amorphous InGaZnO4 of low density (5.53 g/cm³), O atom (bonded to 2 In, 1 Ga and 1 Zn; 3.45 Å from the defect) at interstitial H (charge +1; as a hydroxyl; nearest metals In at 2.7 Å, In at 2.7 Å, Ga at 2.9 Å, In at 3.6 Å and Ga at 4.0 Å)
functional: HSE06 on r²SCAN geometries
remark: such values missed their lab check; a learned potential made the glass
¹⁷O quadrupole coupling constant (C_Q): -3.26 MHz